Compound, Symmetry, System, Theory, E_surf [J m⁻²]
Zn2GeSiP4, I-4, (211) surface, r²SCAN+rVV10, 1.18
Ti5CuGa3, P63/mcm, (11-22) surface, DFT-r2SCAN, 1.82